Calculated properties

At the PBE+D3 level, a neutral Bi vacancy in BiTeI (P3m1) (27-atom cell) (remark: doubtful: the moment doesn't fit the electron count, so bands are partly filled on this k-mesh) shows a total spin magnetic moment of the cell of 1.193 μ_B and a largest on-site spin moment of 0.322 μ_B.

At the PBE+D3(BJ) level, an atomically thin sheet of MoSeTe (R3m) (number of layers: 2) (remark: doubtful) shows an electron affinity of 3.42 eV.

According to rigid-ion Morse (force field), the (001) surface plane of BaGeO₃ (barium germanate) (P2₁2₁2₁) (12.8 Å thick layer) has a surface energy γ of 0.49 J/m2.

At the DFT-PBEsol level, the (010) surface of In2AlAs2Sb (Imm2) (4.3 Å film) shows an electron affinity of 3.80 eV.

At the DFT-r2SCAN level, a neutral P interstitial in B2PAs (P-4m2) (32-atom cell, from the pure elements) shows an energy of formation of 6.65 eV.

According to DFT-PBE, As substituting for S in a sheet of SnS2 (1 in 24) (remark: doubtful) has a work function φ of 6.32 eV.

At the DFT-PBEsol level, the (001) surface plane of aurostibite (gold diantimonide) (6.7 Å thick layer) shows a work function φ of 4.58 eV.

According to DFT-PBEsol, ordered Na₀.₅Li₀.₅BiO₃ (R32) has a ΔE_f of -1.17 eV/atom.